With GGA-PBEsol, we obtain for Rh$_{4}$NiCu$_{5}$ (P3m1) (-0.5% (0001) biaxial strain) a lattice constant a of 2.594 Å, a lattice constant c of 21.08 Å, a density of 10.65 g/cm³, a mean distance to the nearest neighbour of 2.545 Å, a shortest distance from Rh to its first shell of neighbours of 2.539 Å and a longest distance from Rh to its first shell of neighbours of 2.658 Å.
With HSE, we obtain for SrLu$_{2}$HfO$_{6}$ (R$\bar{3}$) (+1% (0001) biaxial strain) a lattice constant a of 5.929 Å, a lattice constant c of 14.96 Å, a density of 7.788 g/cm³, a mean distance to the nearest neighbour of 2.159 Å, a shortest distance from Sr to its first shell of neighbours of 2.534 Å and a longest distance from Sr to its first shell of neighbours of 2.534 Å.
With r²SCAN, we obtain for La$_{5}$Ag$_{4}$Cd (P4/mmm) (+1% (001) biaxial strain) a lattice constant a of 3.863 Å, a lattice constant c of 19.08 Å, a density of 7.222 g/cm³, a mean distance to the nearest neighbour of 3.318 Å, a shortest distance from Ag to its first shell of neighbours of 3.306 Å and a longest distance from Ag to its first shell of neighbours of 3.333 Å.
With HSE06+D3, we obtain for Sb$_{2}$Sc$_{2}$Se$_{3}$Te$_{3}$ (R3m) (-0.5% (0001) biaxial strain) a lattice constant a of 4.019 Å, a lattice constant c of 58.84 Å, a density of 5.768 g/cm³, a mean distance to the nearest neighbour of 2.821 Å, a shortest distance from Se to its first shell of neighbours of 2.667 Å and a longest distance from Se to its first shell of neighbours of 3.085 Å.